Calculated properties

Q: What does r2SCAN meta-GGA give for a neutral Sb-on-Al antisite (Sb_{Al}) in ordered In0.5Al0.5Sb (space group No. 115) (32-site supercell, all Δμ = 0 relative to the elemental phases)?
A: The defect formation enthalpy ΔHf is 1.9 eV.

Q: What does DFT (PBE) give for the Co2 Ir1 (001) surface (space group No. 15) (6.3 Å thick)?
A: The average nearest-neighbor distance ⟨dNN⟩ is 2.520 Å, the film thickness measured between the outermost atomic centers is 4.122 Å and the minimum nearest-neighbour distance is 2.503 Å.

Q: What does HSE06@PBE give for the (001) surface of Rb5H4Cl (space group I4/mmm) (9.3 Å film)?
A: The electron affinity is 0.8 eV.

Q: What does DFT (PBEsol) give for a neutral Si vacancy (site 4 of 10) in GeSi5 (space group Cm) (36-atom cell)?
A: The calculated energy gap between occupied and unoccupied states is 0.000 eV.

Q: What does DFT (PBEsol) give for Al4 Ni3 (space group No. 12)?
A: The E_f is -0.4 eV per atom.

Task: estimate the DFT (PBEsol) result for Zr replacing W (Zr_{W}) (site 4 of 4) in ordered W0.75Mo0.25 (space group No. 65) (with 16.7% zirconium).
Answer: density of states N(E) averaged over approximately EF ± 0.4 eV 0.576 states/eV per atom

Q: What does DFT (PBE) give for the Nb1 O4 Ti1 (100) surface (space group No. 65) (6.6 Å thick)?
A: The workfunction is 4.8 eV.

Task: estimate the DFT (PBEsol) result for Ag substituting for Hg (site 1 of 2) in CdHg2Se3 (space group P3m1) (1 in 8) (remark: doubtful).
Answer: net spin magnetisation per cell 0.205 μ_B and maximum local spin moment 0.019 μ_B

Task: estimate the r2SCAN meta-GGA result for Al1 Bi2 Mn1 O6 (space group No. 146).
Answer: maximum local spin moment 3.718 μ_B

Task: estimate the rSCAN result for wurtzite magnesium telluride (space group No. 186).
Answer: calculated largest gap near EF 3.073 eV and calculated energy gap between occupied and unoccupied states 3.073 eV
Experiment gives MgTe (P63mc) a band gap of 3.49 eV (β, wurtzite, direct).

Q: What does HSE06 hybrid DFT give for a (110) surface slab of potassium hexafluorosilicate (K2SiF6) (slab thickness of about 12 Å)?
A: The calculated lowest direct bandgap is 8.733 eV.

Task: estimate the DFT-LDA result for Ge1 Pd1 Pt1 Si1 (space group No. 8).
Answer: mean atomic volume 15 Å³/atom

Q: What does DFT (PBE) give for N substituting for O (site 2 of 3) in thortveitite-type Cd2As2O7 (space group C2/m) (1 in 21)?
A: The net spin magnetisation per cell is 1 μ_B and the maximum local spin moment is 0.489 μ_B.

Task: estimate the AM05 result for the (110) surface of rock-salt ZrN (space group Fm-3m) (6.4 Å film).
Answer: density of states N(E) averaged over approximately EF ± 0.2 eV 0.436 states/eV per atom

Task: estimate the PBE+D3(BJ) result for an isolated sheet of S1 Se3 Sn1 Zr1 (space group No. 8) (layer count 1).
Answer: electron affinity 5.2 eV

Q: What does HSE06 hybrid DFT give for Sn substituting for Ga (next to 4 P) in InGaPSb (space group P3m1) (12.5% Sn)?
A: The calculated energy gap between occupied and unoccupied states is 0.000 eV.